Calculated properties

Zr2PbGeS6Se2 (Cm)
functional: PET-OMat-S+D3(BJ) (machine-learned potential)
remark: doubtful: the cell and its end members may not have kept one structure
mixing energy relative to ZrGeS3Se and ZrPbS3Se in the Cmc21 structure: 12.06 meV atom⁻¹

Cd5Sn3Se8 (R-3m)
functional: optPBE-vdW
average volume per atom: 26 Å³/atom

Ga5InP6 (No. 146)
functional: DFT-PBEsol
average volume per atom: 21 Å³/atom

SnAl3Ta2 (No. 69)
functional: DFT-HSE06
remark: without LO-TO splitting
highest optical phonon frequency at Γ: 368 cm-1

SbSeCl (C2/m), +3% biaxial strain in the (100) plane, other dimensions held
functional: r2SCAN+rVV10
theoretical smallest direct gap: 1.580 eV

SrO3 (No. 41), P = 10 GPa
functional: DFT-r2SCAN
remark: without LO-TO splitting
highest optical phonon frequency at Γ: 947 cm-1

InCo2Ta (No. 225)
functional: HSE12s
magnetic moment: 0.7 μ_B/atom

YInSc2Al2N6 (Cm)
functional: DFT-r2SCAN
static relative permittivity: 43

AuPt2Mg3 (No. 123)
functional: OFR2
N(E) within ~0.2 eV of EF: 0.248 states/eV per atom

Cd5PbS6 (No. 146)
functional: DFT-HSE06
theoretical Eg: 1.9 eV

Mg3Ir2Ag (P4/mmm)
functional: SevenNet-l3i5 (machine-learned potential)
remark: without LO-TO splitting
highest optical phonon frequency at Γ: 353 cm-1

TlSrO6I (No. 149)
functional: r2SCAN+D3(BJ)-ATM
average volume per atom: 15 Å³/atom

Pb3Zn2Te5 (R3m)
functional: HISS+SOC
theoretical smallest direct gap: 0.953 eV

Rb2CaCl2Br2 (I4/mmm)
functional: DFT-r2SCAN
mean high-frequency relative permittivity: 2.525
directionally averaged long-wavelength refractive index: 1.589
extraordinary minus ordinary refractive index: 0.015

K2LiAlH6 (Fm-3m), at 1.5 GPa
functional: DFT-r2SCAN
softest optical mode frequency at q = 0 (negative if unstable): 164.3 cm-1
mean high-frequency relative permittivity: 3.303
directionally averaged long-wavelength refractive index: 1.817
extraordinary minus ordinary refractive index: 0.000

Zn3BeTe4 (No. 215), +3% (001) biaxial strain
functional: DFT-r2SCAN
average volume per atom: 28 Å³/atom